Simulation summary

| crystal | space group | case | theory | lowest optical phonon at the zone centre (negative if imaginary) [cm⁻¹] |
|---|---|---|---|---|
| InNbO4 | P2/c | at 8 GPa | HSE06 | 125.9 |
| Cd5ZnSSe5 | R3 | - | PBEsol | 35.98 |
| Ca2IrCuC | P4/mmm | - | PET-OMat-S (machine-learned potential) | 11.87 |
| Cs2HgBr3Cl | Cm | - | HSE06 | -35.23 |
| InAl4PAs4 | Imm2 | - | r2SCAN | 57.20 |
| ZnHg3SeTe3 | R3m | - | PBEsol | 17.76 |
| SnLa2TiO6 | P21/c | - | SevenNet-l3i5 (machine-learned potential) | -157.1 |
| Co2AlGe2 | P-3m1 | - | PET-OMat-S (machine-learned potential) | 139.7 |